r²SCAN+rVV10 with HSE06 band edges predicts that a hexagonal PtSn(10-10) contact to orthorhombic LaScO3(100) (remark: this method failed a lab check: a barrier's change between two metals on one substrate) has an n-type barrier height of 1.85 eV and a p-type barrier height of 3.98 eV.